{"compound": "rhombohedral TaZrCN", "space_group": "#160", "method": "DFT-r2SCAN", "resistivity times mean free path, ρλ (in the basal plane) [10⁻¹⁶ Ω m²]": 8.042, "resistivity times mean free path, ρλ (along c) [10⁻¹⁶ Ω m²]": 14.33}
{"compound": "BaCaNi2Si2", "space_group": "P4mm", "method": "DFT-PBEsol", "resistivity times mean free path, ρλ (in the basal plane) [10⁻¹⁶ Ω m²]": 12.04, "resistivity times mean free path, ρλ (along c) [10⁻¹⁶ Ω m²]": 26.39, "Poisson's ratio (Hill average)": 0.196, "longitudinal speed of sound in a polycrystal [km/s]": 3.579, "transverse speed of sound in a polycrystal [km/s]": 2.202, "elastic Debye temperature [K]": 258.2}
{"compound": "trigonal NbVN2", "space_group": "#156", "system": "using the NbAlN2 cell parameters", "method": "DFT-PBEsol", "resistivity times mean free path, ρλ (in the basal plane) [10⁻¹⁶ Ω m²]": 14.65, "resistivity times mean free path, ρλ (along c) [10⁻¹⁶ Ω m²]": 10.47}
{"compound": "cubic NiSi2", "space_group": "#225", "system": "+1% isotropic strain within the (001) plane", "method": "r²SCAN+rVV10", "resistivity times mean free path, ρλ (in the basal plane) [10⁻¹⁶ Ω m²]": 13.73, "resistivity times mean free path, ρλ (along c) [10⁻¹⁶ Ω m²]": 14.60, "energy relative to the unstrained cell [meV/atom]": 1.349, "mean in-plane stress, positive in tension [GPa]": 1.651}
{"compound": "LaAgZn2", "space_group": "R-3m", "method": "DFT-r2SCAN", "resistivity times mean free path, ρλ (in the basal plane) [10⁻¹⁶ Ω m²]": 11.15, "resistivity times mean free path, ρλ (along c) [10⁻¹⁶ Ω m²]": 17.01}
{"compound": "hcp Cd", "space_group": "#194", "method": "SOGGA", "resistivity times mean free path, ρλ (in the basal plane) [10⁻¹⁶ Ω m²]": 12.46, "resistivity times mean free path, ρλ (along c) [10⁻¹⁶ Ω m²]": 10.81}
{"compound": "trigonal SrYZn2Si2", "space_group": "#164", "method": "DFT-PBEsol", "resistivity times mean free path, ρλ (in the basal plane) [10⁻¹⁶ Ω m²]": 16.98, "resistivity times mean free path, ρλ (along c) [10⁻¹⁶ Ω m²]": 73.61, "Poisson's ratio (Hill average)": 0.214, "longitudinal speed of sound in a polycrystal [km/s]": 5.368, "transverse speed of sound in a polycrystal [km/s]": 3.237, "elastic Debye temperature [K]": 386.3}
{"compound": "tetragonal MgScTi", "space_group": "#129", "method": "DFT-PBEsol", "resistivity times mean free path, ρλ (in the basal plane) [10⁻¹⁶ Ω m²]": 11.04, "resistivity times mean free path, ρλ (along c) [10⁻¹⁶ Ω m²]": 38.10, "Poisson's ratio (Hill average)": 0.272, "longitudinal speed of sound in a polycrystal [km/s]": 5.763, "transverse speed of sound in a polycrystal [km/s]": 3.228, "elastic Debye temperature [K]": 391.0}